DFT results

Mo substituting for Zr in ZrSe3 in P21/m (1 in 12) was studied in r2SCAN+rVV10, where its substitutional energy equals 3.87 eV.
Within PBEsol, Be substituting for Al (site 1 of 3) in GaAl5As4Sb2 in P2 (1 in 10) is found to have a substitutional energy of 1.02 eV.
Aluminum replacing indium (Al_In) in monoclinic Ga₂InSb₃ in C2 (1 of 6 replaced) was studied in r2SCAN (remark: doubtful: it includes the strain energy of another functional's geometry), where its substitutional energy equals 0.24 eV.
Aluminum replacing cobalt (Al_Co) in tetragonal CoTa₂ in I4/mcm (1 of 8 replaced) was studied in HSE06, where its substitutional energy equals -0.01 eV.
Within r2SCAN, Ge substituting for Al (site 1 of 2) in Al in P4132 (1 in 40) is found to have a substitutional energy of 0.50 eV.
Within PBEsol, Fe substituting for Cu in Ag2CuSnSe4 in I-4 (1 in 4) is found to have a substitutional energy of 0.04 eV.
Ca substituting for Mg (4-fold site) in Mg5ZnGa2 in P63/mmc (1 in 30) was studied in r2SCAN, where its substitutional energy equals -0.31 eV.
Within HSE06, Cu substituting for Ag in La5Ag2Sb in I4/mcm (1 in 8) is found to have a substitutional energy of 0.14 eV.
Si substituting for Ga (site 2 of 7) in InGa7P5As3 in Pm (1 in 28) was studied in rev-vdW-DF2 (remark: doubtful: it includes the strain energy of another functional's geometry), where its substitutional energy equals 0.99 eV.
Li substituting for Pb (site 1 of 2) in PbCdSe2 in C2/m (1 in 12) was studied in PBEsol, where its substitutional energy equals -0.67 eV.
Within PBEsol, Sn substituting for Al in Ti2AgAl3 in R-3m (1 in 12) is found to have a substitutional energy of 0.65 eV.
Within r2SCAN, mercury replacing indium (Hg_In) (site 1 of 3) in monoclinic In₃Sr₂ in C2/m (1 of 18 replaced) is found to have a substitutional energy of 0.26 eV.
Within r2SCAN, gallium replacing indium (Ga_In) in monoclinic ordered In₀.₄Al₀.₆Sb in Cm (1 of 6 replaced) is found to have a substitutional energy of 0.03 eV.
Within r2SCAN+SOC, antimony replacing silicon (Sb_Si) (site 3 of 5) in monoclinic Sn₆GeSi₅ in Pm (1 of 10 replaced) (remark: doubtful: it includes the strain energy of another functional's geometry) is found to have a substitutional energy of 0.30 eV.
Within HSE06, tantalum replacing aluminum (Ta_Al) in NiAs-type AlAs in P6₃/mmc (1 of 18 replaced) is found to have a substitutional energy of 0.28 eV.
Within BEEF-vdW, tin replacing arsenic (Sn_As) in trigonal GaIn₂P₂As in P3̄m1 (1 of 4 replaced) (remark: doubtful) is found to have a substitutional energy of 0.18 eV.
Within r2SCAN, molybdenum replacing tantalum (Mo_Ta) in cubic Co₇Ta in Fm3̄m (1 of 4 replaced) is found to have a substitutional energy of 1.12 eV.
Within HSE06, platinum replacing vanadium (Pt_V) in scheelite-type VScO₄ in I4₁/a (1 of 4 replaced) is found to have a substitutional energy of 9.20 eV.
Within r2SCAN, lead replacing aluminum (Pb_Al) (site 1 of 3) in trigonal Al₅Ag in P3̄m1 (1 of 20 replaced) is found to have a substitutional energy of 1.79 eV.
Within PBEsol, Hg substituting for Ag in chalcopyrite AgGaSe2 in I-42d (1 in 10) (remark: doubtful) is found to have a substitutional energy of 0.67 eV.
Within PBEsol, cobalt replacing ruthenium (Co_Ru) in cubic AlNiRuMn in F4̄3m (1 of 8 replaced) is found to have a substitutional energy of -0.12 eV.
Indium replacing cadmium (In_Cd) (site 2 of 2) in monoclinic Zn₃Cd₂Be₂S₇ in Cm (1 of 6 replaced) was studied in vdW-DF2 (remark: doubtful: it includes the strain energy of another functional's geometry), where its substitutional energy equals 1.13 eV.
Manganese replacing copper (Mn_Cu) in hexagonal Cu₂Ni₃La in P6/mmm (1 of 12 replaced) was studied in PET-OMat-S (machine-learned potential), where its substitutional energy equals 0.28 eV.
Within HSE06, phosphorus replacing tellurium (P_Te) in cubic Zr₇Te in Fm3̄m (1 of 4 replaced) is found to have a substitutional energy of 0.40 eV.